Computed values

1. Ge2SiC(11-20) surface (space group P3m1, #156), film thickness 3.5 Å: PET-OMat-S (machine-learned potential) surface energy per unit area 0.44 J m-2
2. LaCuSb2 (space group P4/nmm), (100) surface, 8.8 Å film: PBE surface energy per unit area 0.75 J m-2
3. NiPtTi2Si2(0 1 0) surface (space group Pmc21, #26), film thickness 14.5 Å: r2SCAN (remark: doubtful: it includes the strain energy of another functional's geometry) surface energy per unit area 2.60 J m-2
4. β-Li2SO4 (space group P21/c), (001) surface, 8.0 Å film: PBE surface energy per unit area 0.23 J m-2
5. MoZrTe8(1 0 0) surface (space group P422, #89), film thickness 6.5 Å: PBE (remark: doubtful: it includes the strain energy of another functional's geometry) surface energy per unit area 0.11 J m-2
6. wurtzite InSb(11-20) surface (space group P63mc, #186), film thickness 4.6 Å: r2SCAN surface energy per unit area 0.35 J m-2
7. ZrHfN2(0 0 1) surface (space group I41/amd, #141), film thickness 4.6 Å: PBE surface energy per unit area 1.48 J m-2
8. Pb5S4Se(0 1 0) surface (space group Immm, #71), film thickness 5.9 Å: PBEsol surface energy per unit area 0.18 J m-2